DFT results

DFT (r2SCAN) gives Ni at the Σ5 symmetric tilt grain boundary on the (310) plane with [001] tilt axis in fcc Ag (on an Ag site at a distance of 1.3 Å from the grain boundary plane, 1 solute atom per 1.07 nm² of boundary) (remark: this method missed its lab check) a segregation energy ΔE_seg from a bulk Ag substitutional site (negative if bound) of -0.03 eV.